DFT results

one Cl atom on a free-standing trigonal-prismatic (1H) MoS2 monolayer with one upper-plane S atom exchanged for O, at the saddle point for passage through the sheet by rev-vdW-DF2 on r²SCAN+rVV10 geometries (remark: bonds of the sheet break open; new bonds form within the sheet) → total m_spin 1 μ_B